Calculated properties

With vdW-DF2, we obtain for C2H4 adsorbed on bare W(110) (coverage 0.88 per nm², intact) a shortest C(adsorbate)-W(surface) bond length of 2.24 Å.